triclinic CaCu11Si (space group P-1), neutral H interstitial defect, 26-atom supercell, referenced to the pure elements by HSE06 (remark: doubtful: it includes the strain energy of another functional's geometry) => E_form 0.07 eV
triclinic In2Ga2Al3Sb7 (space group P1), neutral Ga on the In site (site 1 of 2), 28-atom supercell, referenced to the pure elements by AM05 (remark: doubtful: it includes the strain energy of another functional's geometry) => E_form -0.05 eV
orthorhombic MgScPt4Si2 (space group Amm2), neutral Pt on the Si site (6-fold site), 24-atom supercell, referenced to the pure elements by mBEEF (remark: doubtful: it includes the strain energy of another functional's geometry) => E_form 1.85 eV
Cd5ZnSTe5 (space group Pmm2), neutral Cd vacancy (site 2 of 5), 24-atom cell, from the pure elements by MACE-MPA-0 (machine-learned potential) => E_form 1.99 eV